Simulation summary

According to transition-state theory on r2SCAN+rVV10, the reaction C4H11O3Si* + H2O → Si(nBu)(OH)3 + OH* at a full inhibitor layer of butyltrihydroxysilane (bound by Si(nBu)(OH)3 + OH* → SiC4H11O3* + H2O; 4.2 per nm²) on a-HfO2 slab with 6.7 surface OH per nm² (A = 1.19 nm², P = 10 Pa) (remark: this method missed its lab check on layers' densities and losses; a higher saddle may lie on the way; a lower path may exist; one patch of a glass that a learned potential made; the reference surface relaxed to a lower form) has a Arrhenius activation energy of the reaction from the adsorbed state (250 °C) of 1.00 eV, a log10 of the prefactor of the reaction from the adsorbed state in s⁻¹ (250 °C) of 12.3, a log10 of the rate constant of the reaction from the adsorbed state in s⁻¹ (250 °C) of 2.7, a log10 of the reverse rate constant in s⁻¹ (250 °C) of 9.5 and a log10 of the reaction probability per collision (250 °C) of -7.5.

At the transition-state theory on optB88-vdW//r2SCAN+rVV10 level, the reaction C8H18O3P* + H2 → OctPO3H2 + H* at a full inhibitor layer of octylphosphonic acid (bound by OctPO3H2 → PC8H18O3* + ½ H2; 5.4 per nm²) on bare W(110) (1.48 nm² cell, gas at 10 Pa) (remark: r2SCAN+rVV10 missed its lab check on layers' densities and losses) shows a Arrhenius activation energy of the reaction from the adsorbed state (250 °C) of 0.97 eV, a log10 of the rate constant of the reaction from the adsorbed state in s⁻¹ (250 °C) of 3.5, a log10 of the reverse rate constant in s⁻¹ (250 °C) of 12.9, a Arrhenius activation energy of desorption of the gaseous product (250 °C) of 2.18 eV, a log10 of the rate constant of desorption of the gaseous product in s⁻¹ (250 °C) of 3.0 and a log10 of the reaction probability per collision (250 °C) of -22.7.

At the transition-state theory on optB88-vdW//r2SCAN+rVV10 level, the reaction C4H7O2* + H2 → nPrCOOH + H* at a full inhibitor layer of butanoic acid (bound by nPrCOOH → C4H7O2* + ½ H2; 5.6 per nm²) on bare TiN(100) surface (A = 1.78 nm², P = 10 Pa) (remark: r2SCAN+rVV10 missed its lab check on layers' densities and losses; other bonds change too) shows a Arrhenius activation energy of the reaction from the adsorbed state (250 °C) of 2.61 eV, a log10 of the rate constant of the reaction from the adsorbed state in s⁻¹ (250 °C) of -15.1, a log10 of the reverse rate constant in s⁻¹ (250 °C) of 3.9, a Arrhenius activation energy of desorption of the gaseous product (250 °C) of 1.48 eV, a log10 of the rate constant of desorption of the gaseous product in s⁻¹ (250 °C) of 5.1 and a log10 of the reaction probability per collision (250 °C) of -27.2.

According to transition-state theory on optB88-vdW//r2SCAN+rVV10, the reaction RuO4 → RuO3* + O* at a full inhibitor layer of 1-octanethiol (bound by OctSH → C8H17S* + ½ H2; 5.7 per nm²) on clean Ru(0001) (A = 1.57 nm², P = 10 Pa) (remark: not checked against measurements; from a constrained structure, not a true saddle; the adsorbed precursor is ionized, so this holds only at about one per cell; the inhibitors move aside, over an unknown barrier; the rate leaves out the wait in a deeper state, so may be far too fast; the top may be a constrained point on the way into the layer; with estimated vibrations) has a Arrhenius activation energy of the reaction from the adsorbed state (250 °C) of 0.95 eV and a log10 of the rate constant of the reaction from the adsorbed state in s⁻¹ (250 °C) of 2.9.

According to transition-state theory on HSE06-D3(BJ)//r2SCAN+rVV10, the reaction Mo(CO)5* + H2 → Mo(CO)5(H2) (which leaves the surface) on methylated amorphous SiO2 (a model of SiOCH), with 2.8 Si-CH3 and 1.4 OH per nm², carrying the product of Mo(CO)6 → Mo(CO)5* + CO (A = 1.45 nm², P = 10 Pa) (remark: not checked against measurements; one patch of a glass that a learned potential made; the slab may have a lower form) has a Arrhenius activation energy of the reaction from the adsorbed state (250 °C) of 0.48 eV, a log10 of the rate constant of the reaction from the adsorbed state in s⁻¹ (250 °C) of 7.1, a log10 of the reverse rate constant in s⁻¹ (250 °C) of 9.5, a log10 of the rate constant of desorption of the gaseous product in s⁻¹ (250 °C) of 12.7 and a log10 of the reaction probability per collision (250 °C) of -5.1.

At the transition-state theory on optB88-vdW//r2SCAN+rVV10 level, the reaction Si(OH)(OtBu)3 → C12H27O4Si* + H* (by O-H scission; Si(OH)(OtBu)3 = tris(tert-butoxy)(hydroxy)silane) on clean Cu(111) (A = 1.48 nm², P = 10 Pa) (remark: r2SCAN+rVV10 missed its lab check on sticking probabilities) shows a Arrhenius activation energy of the reaction from the adsorbed state (250 °C) of 0.82 eV, a log10 of the rate constant of the reaction from the adsorbed state in s⁻¹ (250 °C) of 4.8, a log10 of the reverse rate constant in s⁻¹ (250 °C) of 2.3 and a log10 of the reaction probability per collision (250 °C) of -2.3.

At the transition-state theory on r2SCAN+rVV10 level, the reaction Mo(PhEt)(PhEt·H)* + H2 → MoH(PhEt)(PhEt·H)* + H* (with that H on an atom that held the fragment) on β-Si3N4(0001) with 6.0 OH and 6.0 NH per nm², carrying the product of O-H* + Mo(PhEt)2 → O-Mo(PhEt)(PhEt·H)* (1.50 nm² cell, gas at 10 Pa) (remark: not checked against measurements; a lower path may exist; the reference surface relaxed to a lower form; the slab has a lower form; the surface rearranged as it relaxed) shows a Arrhenius activation energy of the reaction from the adsorbed state (250 °C) of 0.98 eV, a log10 of the prefactor of the reaction from the adsorbed state in s⁻¹ (250 °C) of 10.8, a log10 of the rate constant of the reaction from the adsorbed state in s⁻¹ (250 °C) of 1.4 and a log10 of the forward rate per site in s⁻¹, ignoring the reverse reaction (250 °C) of -6.4.

According to transition-state theory on r2SCAN+rVV10, the reaction Ru(tmm)(CO)3 → C7H5O3Ru* + H* (by C-H scission, and then H2O leaves to the gas; Ru(tmm)(CO)3 = tricarbonyl(trimethylenemethane)ruthenium) at a full inhibitor layer of (dimethylamino)trimethylsilane (bound by SiMe3(NMe2) + H* → SiC3H9* + C2H7N; 2.8 per nm²) on OH-covered wurtzite CoO(0001) (5.7 bridging OH/nm²) as a model for the native oxide on Co (A = 1.40 nm², P = 10 Pa) (remark: not checked against measurements; an unconfirmed saddle; with estimated vibrations) has a Arrhenius activation energy of the reaction from the adsorbed state (250 °C) of 2.87 eV, a log10 of the prefactor of the reaction from the adsorbed state in s⁻¹ (250 °C) of 12.9, a log10 of the rate constant of the reaction from the adsorbed state in s⁻¹ (250 °C) of -14.7, a log10 of the reverse rate constant in s⁻¹ (250 °C) of 10.7 and a log10 of the reaction probability per collision (250 °C) of -34.3.

According to transition-state theory on optB88-vdW//r2SCAN+rVV10, the reaction C2H3O2* + H2O → AcOH + OH* at a full inhibitor layer of acetic acid (bound by AcOH + OH* → C2H3O2* + H2O; 3.8 per nm²) on disordered RuO2/Ru(0001) with 3.8 OH nm⁻², a stand-in for ruthenium's native oxide (A = 1.57 nm², P = 10 Pa) (remark: r2SCAN+rVV10 missed its lab check on layers' densities and losses; its electronic state is in doubt; one patch of a glass that a learned potential made; other bonds change too; with estimated vibrations) has a Arrhenius activation energy of the reaction from the adsorbed state (250 °C) of 1.47 eV, a log10 of the rate constant of the reaction from the adsorbed state in s⁻¹ (250 °C) of 1.9 and a log10 of the reaction probability per collision (250 °C) of -8.3.

At the transition-state theory on r2SCAN+rVV10 level, the reaction O-H* + MoCl5 → O-MoCl4* + HCl on amorphous Si2N2O surface model with NH2, OH and NH groups at respective areal densities of 1.7, 3.4 and 3.4 nm⁻² (A = 1.18 nm², P = 10 Pa) (remark: this method missed its lab check on sticking probabilities; includes a surface proton's move; its edge-sharing tetrahedra may be unusually reactive; one patch of a glass that a learned potential made; the products lie above the transition state; the saddle may be that of another motion; the slab has a lower form) shows a Arrhenius activation energy of the reaction from the adsorbed state (250 °C) of 0.55 eV, a log10 of the prefactor of the reaction from the adsorbed state in s⁻¹ (250 °C) of 14.2 and a log10 of the rate constant of the reaction from the adsorbed state in s⁻¹ (250 °C) of 8.9.

At the transition-state theory on HSE06-D3(BJ)//r2SCAN+rVV10 level, the reaction O-H* + Ru(EtCp)2 → O-Ru(EtCp)* + EtCpH (Ru(EtCp)2 = bis(ethylcyclopentadienyl)ruthenium) on OH-terminated hexagonal La2O3(0001) at a coverage of 10.0 OH nm⁻² (A = 1.20 nm², P = 10 Pa) (remark: r2SCAN+rVV10 missed its lab check on sticking probabilities; the slab has a lower form; the surface has many forms, and lower ones may exist) shows a Arrhenius activation energy of the reaction from the adsorbed state (250 °C) of 2.44 eV, a log10 of the rate constant of the reaction from the adsorbed state in s⁻¹ (250 °C) of -11.2, a log10 of the reverse rate constant in s⁻¹ (250 °C) of 10.4 and a log10 of the reaction probability per collision (250 °C) of -18.0.

According to transition-state theory on optB88-vdW//r2SCAN+rVV10, the reaction C5H13O2Si* + H2O → C5H14O2Si + OH* at a full inhibitor layer of trimethoxy(propyl)silane (bound by Si(nPr)(OMe)3 → SiC5H13O2* + CH3O*; 1.3 per nm²) on pristine C54-TiSi2(001) (A = 1.57 nm², P = 10 Pa) (remark: r2SCAN+rVV10 missed its lab check on layers' densities and losses; the slab has a lower form) has a Arrhenius activation energy of the reaction from the adsorbed state (250 °C) of 0.50 eV, a log10 of the rate constant of the reaction from the adsorbed state in s⁻¹ (250 °C) of 7.5, a log10 of the reverse rate constant in s⁻¹ (250 °C) of 5.4, a Arrhenius activation energy of desorption of the gaseous product (250 °C) of 1.53 eV, a log10 of the rate constant of desorption of the gaseous product in s⁻¹ (250 °C) of 5.9 and a log10 of the reaction probability per collision (250 °C) of -1.1.